Computed values

* RbCrV2O7 in P2/c, at T = 600 K: r2SCAN+U a-axis κph within one 100 nm crystallite 0.79 W m⁻¹ K⁻¹, intragranular κ_lat along the b axis (grain size 100 nm) 2.2 W m⁻¹ K⁻¹, single-grain lattice thermal conductivity κl (c axis, 100 nm grain) 2.8 W m⁻¹ K⁻¹
* Ni2ZrSnO6 in R3, at T = 300 K: r2SCAN+U a-axis κph within one 100 nm crystallite 6.8 W m⁻¹ K⁻¹, intragranular κ_lat along the b axis (grain size 100 nm) 6.8 W m⁻¹ K⁻¹, single-grain lattice thermal conductivity κl (c axis, 100 nm grain) 7.1 W m⁻¹ K⁻¹
* Nd3BeCrS7 in P63, at 300 K: r²SCAN a-axis κph within one 100 nm crystallite 1.2 W m⁻¹ K⁻¹, intragranular κ_lat along the b axis (grain size 100 nm) 1.2 W m⁻¹ K⁻¹, single-grain lattice thermal conductivity κl (c axis, 100 nm grain) 2.6 W m⁻¹ K⁻¹
* AsO2 in P-1, at 600 K: r2SCAN+rVV10 a-axis κph within one 100 nm crystallite 2.7 W m⁻¹ K⁻¹, intragranular κ_lat along the b axis (grain size 100 nm) 1.3 W m⁻¹ K⁻¹, single-grain lattice thermal conductivity κl (c axis, 100 nm grain) 3.5 W m⁻¹ K⁻¹
* Sr7CaPd2O12 in R32, at T = 600 K: r²SCAN a-axis κph within one 100 nm crystallite 1.7 W m⁻¹ K⁻¹, intragranular κ_lat along the b axis (grain size 100 nm) 1.7 W m⁻¹ K⁻¹, single-grain lattice thermal conductivity κl (c axis, 100 nm grain) 2.2 W m⁻¹ K⁻¹
* CmCl3 in P6_3/m, at T = 300 K: r²SCAN a-axis κph within one 100 nm crystallite 1.2 W m⁻¹ K⁻¹, intragranular κ_lat along the b axis (grain size 100 nm) 1.2 W m⁻¹ K⁻¹, single-grain lattice thermal conductivity κl (c axis, 100 nm grain) 2.1 W m⁻¹ K⁻¹
* Sr6Te5Se in C2/m, at T = 300 K: r2SCAN+rVV10 a-axis κph within one 100 nm crystallite 4.2 W m⁻¹ K⁻¹, intragranular κ_lat along the b axis (grain size 100 nm) 3.6 W m⁻¹ K⁻¹, single-grain lattice thermal conductivity κl (c axis, 100 nm grain) 4.2 W m⁻¹ K⁻¹
* SrO2 in C2/c, at T = 300 K: r²SCAN a-axis κph within one 100 nm crystallite 4.1 W m⁻¹ K⁻¹, intragranular κ_lat along the b axis (grain size 100 nm) 4.3 W m⁻¹ K⁻¹, single-grain lattice thermal conductivity κl (c axis, 100 nm grain) 4.0 W m⁻¹ K⁻¹
* Na6CoS4 in P6_3mc, at T = 300 K: r²SCAN a-axis κph within one 100 nm crystallite 1.3 W m⁻¹ K⁻¹, intragranular κ_lat along the b axis (grain size 100 nm) 1.3 W m⁻¹ K⁻¹, single-grain lattice thermal conductivity κl (c axis, 100 nm grain) 1.5 W m⁻¹ K⁻¹
* NbP2S6 in P1, at T = 600 K: r2SCAN+rVV10 a-axis κph within one 100 nm crystallite 1.9 W m⁻¹ K⁻¹, intragranular κ_lat along the b axis (grain size 100 nm) 1.9 W m⁻¹ K⁻¹, single-grain lattice thermal conductivity κl (c axis, 100 nm grain) 0.85 W m⁻¹ K⁻¹
* CsCrCl3 in C2/c, at 300 K: r2SCAN+U+rVV10 a-axis κph within one 100 nm crystallite 0.55 W m⁻¹ K⁻¹, intragranular κ_lat along the b axis (grain size 100 nm) 0.51 W m⁻¹ K⁻¹, single-grain lattice thermal conductivity κl (c axis, 100 nm grain) 1.1 W m⁻¹ K⁻¹
* MgGeTeO6 in P-31c, at T = 600 K: r²SCAN a-axis κph within one 100 nm crystallite 5.4 W m⁻¹ K⁻¹, intragranular κ_lat along the b axis (grain size 100 nm) 5.4 W m⁻¹ K⁻¹, single-grain lattice thermal conductivity κl (c axis, 100 nm grain) 2.6 W m⁻¹ K⁻¹